Within PBE, hexagonal hafnium molybdenum nitride (HfMoN2) [P-6m2, no. 187] (remark: doubtful: it includes the strain energy of another functional's geometry) is found to have a formation energy from the elements of -0.82 eV/atom.